DFT results

At the r2SCAN level, cubic SrRuO$_3$ [Pm-3m, cubic] shows an imaginary dielectric function ε$_2$ (interband only) at 3 eV of 5.3 and an imaginary dielectric function ε$_2$ (interband only) at 5 eV of 2.9.
According to r2SCAN+rVV10, Cs4BeSb2 [R-3m] has an average Bader volume per Cs atom of 44.1 Å³, an average Bader volume per Be atom of 6.1 Å³ and an average Bader volume per Sb atom of 70.3 Å³.